First-principles data

| Formula | Symmetry | System | Functional | Result |
|---|---|---|---|---|
| tetragonal TiRhCu | I4mm | - | r2SCAN meta-GGA | product of resistivity and electron mean free path in the ab plane 20.66 10⁻¹⁶ Ω m²; ρλ product along [001] 28.81 10⁻¹⁶ Ω m² |
| tetragonal CaRuAl₂ | P4/mmm | on the lattice of CaRuGa2 | DFT (PBEsol) | product of resistivity and electron mean free path in the ab plane 15.62 10⁻¹⁶ Ω m²; ρλ product along [001] 22.18 10⁻¹⁶ Ω m² |
| MgHf2Zr | P4mm | - | r2SCAN meta-GGA | product of resistivity and electron mean free path in the ab plane 11.59 10⁻¹⁶ Ω m²; ρλ product along [001] 19.16 10⁻¹⁶ Ω m² |
| tetragonal Ag₂HfZn₃ | P4/mmm | - | DFT (PBEsol) | product of resistivity and electron mean free path in the ab plane 9.237 10⁻¹⁶ Ω m²; ρλ product along [001] 27.26 10⁻¹⁶ Ω m²; Poisson's ratio ν_H in the Hill approximation 0.342; longitudinal sound speed in the polycrystalline material 4.080 km s⁻¹; polycrystalline transverse sound velocity 2.000 km s⁻¹; θ_D from the mean sound velocity 266.0 K |
| tetragonal TiNbNi | I4mm | - | r2SCAN+rVV10 | product of resistivity and electron mean free path in the ab plane 11.71 10⁻¹⁶ Ω m²; ρλ product along [001] 13.67 10⁻¹⁶ Ω m² |
| tetragonal Mg₂TiAl | P4/mmm | on the lattice of Mg2TiSn | DFT (PBEsol) | product of resistivity and electron mean free path in the ab plane 15.42 10⁻¹⁶ Ω m²; ρλ product along [001] 20.46 10⁻¹⁶ Ω m² |
| rhombohedral CaNiSi₂ | R3̄m | - | r2SCAN meta-GGA | product of resistivity and electron mean free path in the ab plane 13.91 10⁻¹⁶ Ω m²; ρλ product along [001] 23.40 10⁻¹⁶ Ω m² |
| VTaP2 | P-3m1 | - | DFT (PBEsol) | product of resistivity and electron mean free path in the ab plane 15.48 10⁻¹⁶ Ω m²; ρλ product along [001] 17.47 10⁻¹⁶ Ω m²; Poisson's ratio ν_H in the Hill approximation 0.246; longitudinal sound speed in the polycrystalline material 6.480 km s⁻¹; polycrystalline transverse sound velocity 3.759 km s⁻¹; θ_D from the mean sound velocity 512.8 K |